At the HSE06+D3(BJ) level, KN₂O₂SF₅ in P2₁/m shows a calculated largest energy gap near the Fermi level of 5.650 eV and a calculated HOMO-LUMO energy gap ΔEHL of 5.650 eV.
At the HISS level, intermetallic ScTi₃(001) in Pmmn (10.4 Å film) shows a DOS near EF (about ±0.2 eV) of 0.855 states/eV per atom.
According to r2SCAN+D3(BJ), an ultrathin sheet of ZrBrCl in R3m (1 layer) (remark: doubtful) has a VBM depth below vacuum of 4.20 eV.
At the DFT-r2SCAN level, Cd₄HgS₂Se₃(112̄0) in R3m (8.5 Å film) shows an average nearest-neighbor distance of 2.540 Å, a distance between the top and bottom atomic planes of the slab of 7.177 Å and a shortest interatomic contact of 2.476 Å.
At the DFT-r2SCAN level, a (110) slab of intermetallic Sc₂NiAl (about 9 Å thick) shows a DOS near EF (about ±0.2 eV) of 0.770 states/eV per atom.
At the DFT-HSE06 level, a (110) film of Pd8In (about 12 Å thick ({100} on the underlying cubic axes), with Ni for the outermost Pd) (remark: doubtful: the run may have ended in a false, metastable or unconverged electronic or spin state) shows a DOS near EF (about ±0.2 eV) of 0.349 states/eV per atom, a near-EF spin polarization of -4.44 % and a maximum site-projected spin moment of 1.016 μ_B.
At the DFT (LDA) level, a neutral Se-on-S antisite defect in a sheet of ZnPSeS₂ (30-atom cell) shows a VBM depth below vacuum of 5.90 eV.
At the DFT-r2SCAN level, CsFe2Sb2 in I4/mmm (remark: doubtful: the cells may differ in a second way, such as a distortion that only some of them made, so their differences needn't come from the stated change) shows a DOS near EF (about ±0.4 eV) of 0.627 states/eV per atom, a near-EF spin polarization of -34.30 % and a maximum site-projected spin moment of 2.659 μ_B.
According to DFT-r2SCAN, intermetallic Ir₇NiSn₄ in C2/m has a mass per unit volume of 16.45 g/cc, an average nearest-neighbor distance of 2.698 Å, an a of 12.38 Å, a lattice constant b of 4.060 Å, a length of lattice vector c of 8.634 Å and a conventional-cell β of 119.1 deg.
According to r2SCAN+SOC, substitutional As on the Si site (8-fold site) in niobium silicide (Nb₅Si₄) in P6₃/mcm (1 in 16) has a substitution energy E_sub of 0.55 eV.
According to DFT-HSE06, a neutral Ni-on-Si antisite (next to 2 Co, 5 Ni and 6 Si) in CoNi3Si4 in R3 (32-atom cell) has a DOS near EF (about ±0.4 eV) of 0.251 states/eV per atom.
At the DFT-PBEsol level, S substituting for Se (site 1 of 2) in Y4ZnSe3 in I4/mmm (1 in 12) shows a DOS near EF (about ±0.4 eV) of 0.486 states/eV per atom.
According to r2SCAN+SOC, Mo₄BSi(101) in P4/mcc (9.2 Å film) has a DOS near EF (about ±0.2 eV) of 0.542 states/eV per atom.
According to DFT-HSE06, titanium gallium germanide (Ti₂GaGe₃) in Amm2 has a DOS near EF (about ±0.2 eV) of 0.253 states/eV per atom.
According to GFN1-xTB (tight binding), a neutral vacant Si site (site 6 of 8) in GeSi₄C₂ in Cm (42-atom cell) has a DOS near EF (about ±0.4 eV) of 0.165 states/eV per atom.
At the DFT-PBEsol level, a neutral vacant Li site in rubidium lithium chromium oxide (RbLiCrO₄) in P31c (42-atom cell, from the pure elements) shows a defect formation enthalpy ΔHf of 5.36 eV.